{"formula": "Ru(C2H5)Cp(CO)2 adsorbed on Ru(0001) precovered with 7.5 O per nm²", "case": "1.59 nm² cell", "xc": "rev-vdW-DF2", "remark": "an adsorbed state may be short-lived", "net Bader charge of the adsorbate [e]": -0.48, "change in surface work function after adsorption [eV]": -1.17, "highest adsorbate normal-mode frequency (harmonic approximation) [cm-1]": 3171}
{"formula": "H-saturated Si(100)-2×1 (two H per dimer, one on each Si)", "case": "band of the Si-H stretch of SiH bonded to three Si (one mode per cell) at the reacting site after the step Si-H* + HfBr4 → Si-HfBr3* + HBr, 1.2 nm² cell", "xc": "r²SCAN+rVV10", "remark": "not checked against measurements; this method's intensities are noisy on Si and Ge, and weak ones by twofold or more; the product may have lower forms", "I_IR per cell (E ⊥ surface) [km/mol]": 6.7}
{"formula": "[AuBr4]− in water", "case": "square planar, singlet", "xc": "B3LYP-D4/C-PCM with no outer waters", "r(Au–Br) [Å]": 2.490}
{"formula": "SiO2/Si0.5Ge0.5(001) strained to Si", "case": "Si dangling bond (backed by two Si and one Ge, a centre of the Pb family) near the interface, 0.9 Å into the Si0.5Ge0.5 from interface 1, total charge +1, reaction: Si-H + H in a bond of the channel → bare Si + H2", "xc": "HISS", "remark": "one path at one site in one model; the same calculation in HSE06 missed its lab check", "E_IS relative to isolated DB⁰ + H2(g) + h⁺ at the Si0.5Ge0.5 VBM [eV]": -0.38, "transition state energy (E_TS) with respect to the isolated neutral DB, gaseous H2 and a hole at the Si0.5Ge0.5 valence band edge [eV]": 1.22, "ΔE of the final state (reference: dangling bond alone at q = 0, free H2, one hole at the Si0.5Ge0.5 VBM) [eV]": 0.37}
{"formula": "a-InGaZnO4", "case": "Ga atom (bonded to 4 O; to 5 O without the defect; 2.86 Å from the defect) at an O vacancy holding two H (charge 0; as two H on metals; the missing O was bonded to 1 Ga and 3 Zn; nearest metals Zn at 1.7 Å, Zn at 1.9 Å, Zn at 2.5 Å, Ga at 3.1 Å and In at 3.4 Å)", "xc": "r2SCAN", "remark": "such values missed their lab check; a learned potential made the glass", "⁷¹Ga quadrupolar coupling constant C_Q [MHz]": -24.2, "EFG asymmetry parameter η": 0.80}
{"formula": "single Ru adatom on monolayer MoS2 under 3% of biaxial tension", "xc": "HSE06//r²SCAN+rVV10", "remark": "the same calculation in r2SCAN+rVV10 missed its lab check on barriers; the program warned about an electronic state", "activation energy for adatom hopping along the easiest direction [eV]": 0.773}
{"formula": "gas-phase DI channel e⁻ + TiOI → 2e⁻ + TiI⁺ + O", "xc": "PBE0-D3(BJ)//ωB97X-D3(BJ)", "remark": "not checked against measurements", "thermodynamic threshold energy at 0 K [eV]": 13.68}
{"formula": "reaction cyclo[CH(SiH3)CHCHCHCH]* → cyclo[CH(SiH2)CHCHCHCH]* + H* on Si-terminated TiSi(210) (axes b < c < a)", "xc": "optB88-vdW//rev-vdW-DF2", "remark": "the same calculation in rev-vdW-DF2 missed its lab check", "activation barrier relative to the adsorbed reactant [eV]": 0.25, "energy of the activated complex relative to the reactant in the gas phase [eV]": -1.38}
{"formula": "F⁻ attack on a GeF3-SnH3 cluster representing GeSn with Ge–Sn bond rupture in aqueous medium", "case": "3 further explicit waters, etchant at 1 mol/L, associative path", "xc": "ωB97M-V/C-PCM//B3LYP-D4", "remark": "this method missed its lab check; no saddle was found, so a constrained structure stands in for it; in ωB97M-V/SMD it lies below a neighboring minimum, so is no barrier from that side", "ΔG‡(TS1) vs. separated reactants (Ge–F formation, 25 °C) [kJ mol⁻¹]": 29.2}
{"formula": "bare (0001)-oriented β-Si3N4 surface", "case": "C atom (in C3H9Si; bonded to 3 H and Si; C-Si 1.87 Å) of the adsorbed product of the step SiMe3(NMe2) → SiMe3* + NMe2*, coverage 0.67 per nm²", "xc": "r²SCAN ΔSCF on r²SCAN+rVV10 geometries", "remark": "its lab check passed, but had no case like this; the surface is metastable, as it has a lower form; the product may have lower forms", "C 1s core ionization energy (relative to the vacuum level of the surface with no adsorbate, calibrated using one experimental peak) [eV]": 289.77}
{"formula": "methylated amorphous SiO2 (a model of SiOCH), with 2.8 Si-CH3 and 1.4 OH per nm²", "case": "reaction O-H* + Ru(EtCp)2 → O-Ru(EtCp)* + EtCpH (Ru(EtCp)2 = bis(ethylcyclopentadienyl)ruthenium), 1.45 nm² cell", "xc": "optB88-vdW//r²SCAN+rVV10", "remark": "r2SCAN+rVV10 missed its lab check on barriers; a higher saddle may lie on the way; one patch of a glass that a learned potential made; the slab may have a lower form", "activation barrier from the adsorbed state [eV]": 1.91, "energy of the transition state with respect to the separated reactants [eV]": 0.81}
{"formula": "ligand-exchange intermediate for ScBr3(g) + Al(CH3)3(g) → Sc(CH3)Br2(g) + Al(CH3)2Br(g)", "case": "singlet, with both the old and the new bonds", "xc": "PBE0-D3(BJ)//ωB97X-D3(BJ)", "remark": "not checked against measurements", "ΔH(298 K) relative to separated reactants [kJ mol⁻¹]": -145.2}
{"formula": "a-In–Ga–Zn–O with cation ratio In:Ga:Zn = 2:1:2", "case": "In atom (neighbours O at 2.07, 2.12, 2.13, 2.15 and 2.21 Å; nearest metal Ga at 3.16 Å; 6.45 Å from the defect) at an O vacancy holding one H (charge 0; as H on metal; the missing O was bonded to 1 In, 1 Ga and 1 Zn; nearest metals Ga at 1.8 Å, Zn at 1.9 Å, In at 2.7 Å, Zn at 3.0 Å and Zn at 3.3 Å)", "xc": "HSE06 on r²SCAN geometries", "remark": "not checked against measurements; a learned potential made the glass; it may ionize in a larger cell; this method's Ga and In couplings were 30 to 70% too small in two measured radicals; the isotropic part lacks core polarization; this form is never the stable one in HSE06", "isotropic hyperfine parameter a for In-115 [MHz]": 141, "¹¹⁵In hyperfine interaction along the principal axis of weakest coupling [MHz]": 137, "principal value of A(¹¹⁵In) with the second-largest magnitude [MHz]": 137, "largest-magnitude principal value of the ¹¹⁵In hyperfine tensor [MHz]": 151}
{"formula": "wurtzite GaN", "sg": "P63mc", "case": "Sn on Ga's site next to interstitial H, charge 0, Cs symmetry, local vibrational mode: the highest of 3, mainly a stretch of Sn-H", "xc": "PBEsol at r²SCAN's lattice", "vibrational wavenumber in the harmonic approximation using a cell with 72 sites and a single k point [cm-1]": 1642}
{"formula": "an isolated pair of neutral Ge and Hf atoms", "case": "lowest electronic state found, classical scattering by the repulsive part of the potential, by centre-of-mass energy", "xc": "scalar-relativistic r²SCAN", "remark": "not checked against measurements", "momentum-transfer cross section at 100 eV [Å²]": 4.54, "momentum-transfer cross section at 300 eV [Å²]": 2.91, "momentum-transfer cross section at 1000 eV [Å²]": 1.65, "momentum-transfer cross section at 3000 eV [Å²]": 0.927}
{"formula": "loss of one I atom from adsorbed SiHI to the surface, forming SiH* and I*, on Si-terminated WSi2(112) in the tetragonal phase", "xc": "RPBE//rev-vdW-DF2", "remark": "no saddle was found on the path", "proposed-path barrier height above the adsorbed initial state [eV]": 0.10}
{"formula": "gas-phase reaction SiMe3(NEt2) + NH3 → SiMe2(NH2)(NEt2) + CH4", "xc": "transition-state theory on ωB97M-V//PBE0-D3(BJ)", "remark": "not checked against measurements; the barrier from the reactants' complex may be much higher", "base-10 logarithm of the per-molecule reaction rate in s⁻¹ at 200 °C and p(co-reactant) = 100 Pa": -22.0, "base-10 logarithm of the per-molecule reaction rate in s⁻¹ at 300 °C and p(co-reactant) = 100 Pa": -17.8, "base-10 logarithm of the per-molecule reaction rate in s⁻¹ at 400 °C and p(co-reactant) = 100 Pa": -14.8}
{"formula": "gaseous PF5", "case": "name: phosphorus pentafluoride", "xc": "B2GP-PLYP-D3(BJ)//ωB97X-D3(BJ)", "remark": "not checked against measurements", "adiabatic ionisation potential (AIP) for forming the cation as weakly bound fragments [eV]": 12.95, "adiabatic electron affinity E_ea [eV]": 0.95, "vertical detachment energy (VDE) of the anion [eV]": 3.21}
{"formula": "OSG network (SiCOH) of composition Si32C16O48H32 whose bridging units are 25% CH2", "case": "one triplet O2 molecule, at one cell's lowest site, centred 2.69 Å from the nearest atom of the undisturbed glass, closest contact O to H 2.76 Å", "xc": "r²SCAN+rVV10", "remark": "not checked against measurements; the glass is a bond-switching model; the search can miss sites where the gas takes an electron or reacts", "gas insertion energy E_ins (w.r.t. the free gas, negative for binding) [eV]": -0.25, "E_sol(with ZPE) − E_sol(without ZPE) [eV]": 0.02}
{"formula": "dissociative electron ionisation of an isolated ZnH(SH) molecule into ZnH⁺, neutral SH and 2 outgoing electrons", "xc": "ωB97M-V//ωB97X-D3(BJ)", "remark": "not checked against measurements", "thermodynamic threshold energy at 0 K [eV]": 11.50}
{"formula": "dissociative ionization of gaseous SiFI3 into SiI3 + F⁺ + 2 e⁻ by electron impact", "xc": "ωB97M-V//ωB97X-D3(BJ)", "remark": "not checked against measurements", "thermodynamic threshold energy at 0 K [eV]": 23.61}
{"formula": "clean Mo(110)", "case": "reaction Mo(CO)6 → Mo(CO)5* + CO* at a full inhibitor layer of 1,2,4-triazole (bound by triazole → C2H3N3*; 2.6 per nm²), 1.54 nm² cell", "xc": "optB88-vdW//r²SCAN+rVV10", "remark": "not checked against measurements; the inhibitors move aside, over an unknown barrier; the top may be a constrained point on the way into the layer", "energy of the transition state with respect to the separated reactants [eV]": -0.38, "increase in TS energy caused by the inhibitor, relative to the uninhibited surface, each at its best site [eV]": 3.94}
{"formula": "CH3 on Rh(211)", "xc": "rev-vdW-DF2", "shortest C–Rh bond length between adsorbate and surface [Å]": 2.10, "shortest H–Rh bond length between adsorbate and surface [Å]": 1.92, "longest C-H bond length in the adsorbate [Å]": 1.15}
{"formula": "a-In–Ga–Zn–O with cation ratio In:Ga:Zn = 3:1:2", "case": "O atom (neighbours Ga at 1.86 Å (which has 5 O), Zn at 1.96 Å (4 O), In at 2.08 Å (6 O); 2.16 Å from the defect) at an O vacancy (charge +2; the missing O was bonded to 2 In and 1 Ga; nearest metals In at 2.2 Å, In at 2.5 Å, Ga at 3.0 Å, Ga at 3.1 Å and In at 3.3 Å)", "xc": "LAK ΔSCF on r²SCAN geometries", "remark": "not checked against measurements; a learned potential made the glass; includes a lasting rearrangement of the glass; without the cell's charged background, about 0.2 eV higher per unit of positive charge", "O 1s BE shift vs. mean O BE of the defect-free film [eV]": 0.05}